Task: estimate the r²SCAN result for Sn substituting for Sb (Sn_Sb) (next to 3 Hf and 2 Mo) in MoHfSb4 in Cm, #8 (on 1 of 32 sublattice sites).
Answer: calculated highest occupied to lowest unoccupied eigenvalue gap 0.000 eV

Task: estimate the HSE result for Li substituting for Cu (Li_Cu) (site 2 of 2) in pseudolyonsite (copper(II) orthovanadate) (on 1 of 6 sublattice sites) (remark: not the ground state).
Answer: calculated highest occupied to lowest unoccupied eigenvalue gap 0.542 eV, net spin magnetisation per cell 4 μB and max. atomic spin moment ms 0.736 μB

Task: estimate the r²SCAN result for a neutral In interstitial in In3Al2NP4 in Cm (30-atom cell).
Answer: calculated highest occupied to lowest unoccupied eigenvalue gap 0.159 eV

Q: What does DFT-LDA give for neutral antisite Te on the Zn sublattice (Te_Zn) (site 4 of 6) in Zn6S4SeTe in Cm, #8 (36-atom supercell)?
A: The calculated highest occupied to lowest unoccupied eigenvalue gap is 0.087 eV.

Q: What does GGA-PBEsol give for a neutral Ba vacancy (8-fold site) in Ba6Ni5O15 in R32 (26-atom cell)?
A: The calculated highest occupied to lowest unoccupied eigenvalue gap is 0.149 eV.

Q: What does optB88-vdW give for P substituting for Si (P_Si) (site 7 of 9) in ordered Ge0.4375Si0.5625 in Cm, #8 (dopant: P, 11.1%)?
A: The calculated highest occupied to lowest unoccupied eigenvalue gap is 0.000 eV.

Q: What does HSE give for In substituting for Sn (In_Sn) (site 2 of 2) in Sn3Pb3Se2Te4 in C2/m, #12 (dopant: In, 11.1%)?
A: The calculated highest occupied to lowest unoccupied eigenvalue gap is 0.000 eV.

Task: estimate the MS-B86bl result for a neutral In interstitial in In6P2AsSb3 in Pmm2 (24-atom cell).
Answer: calculated highest occupied to lowest unoccupied eigenvalue gap 0.000 eV

Q: What does DD-r2SCANH give for Al substituting for B (Al_B) (site 2 of 2) in beta-NiB4O7 (on 1 of 16 sublattice sites)?
A: The calculated highest occupied to lowest unoccupied eigenvalue gap is 6.604 eV, the net spin magnetisation per cell is 8 μB and the max. atomic spin moment ms is 1.785 μB.

Task: estimate the revPBE0 result for In substituting for Ag in chalcopyrite AgAlSe2 in I-42d (1 in 8).
Answer: calculated highest occupied to lowest unoccupied eigenvalue gap 1.201 eV

Task: estimate the GGA-PBEsol result for the neutral Pb self-interstitial (Pb_i) in PbAuNaTe2 in P-1, #2 (30-atom supercell).
Answer: calculated highest occupied to lowest unoccupied eigenvalue gap 0.137 eV

Q: What does RS-DDH give for Se substituting for Cl (Se_Cl) in SrH4O2Cl2 in C2/c, #15 (on 1 of 8 sublattice sites)?
A: The calculated highest occupied to lowest unoccupied eigenvalue gap is 3.505 eV, the net spin magnetisation per cell is 1 μB and the max. atomic spin moment ms is 0.460 μB.